the reactant complex of the gas-phase protolysis SnCl2 + (CH3)3CNH2 → Sn((CH3)3CNH)Cl + HCl, singlet
functional: ωB97X-D3(BJ)
r_Sn–Cl (bond cleaved in the reaction): 2.41 angstrom
Sn-Cl Mayer bond order (bond broken by the reaction): 0.85
r_H–N (bond cleaved in the reaction): 1.02 angstrom
H-N Mayer bond order (bond broken by the reaction): 0.94
distance between the Sn and N atoms that become bonded in the reaction: 2.33 angstrom
Sn-N Mayer bond order (bond formed by the reaction): 0.40

CH₃OH* → CH₃O* + H* on Mo(110) precovered with 5.3 Cl/nm², lateral cell area: 1.12 nm²
functional: harmonic transition-state theory on optB88-vdW//rev-vdW-DF2
remark: the same calculation in rev-vdW-DF2 missed its lab check on clean surfaces' barriers; the layer rearranges into a higher form than its reference, and a lower one may exist; any barrier to entering the layer is left out
log₁₀ of the reaction probability per gas-surface collision at 300 °C, without blocking by the layer: -1.0